Task: estimate the r2SCAN + T-matrix and Boltzmann transport result for the Crᵢ defect in Si (1 × 10^20 defects per cm^3, each with charge +1 and 5 unpaired electrons, no phonon scattering by free carriers) (remark: this method missed its lab check on dopants that give free carriers; leaves out scattering by the defect's spin or reorientation).
Answer: suppression of the phonon thermal conductivity at 300 K 47 % and defect contribution to the thermal resistivity at 300 K 5.5 m K/kW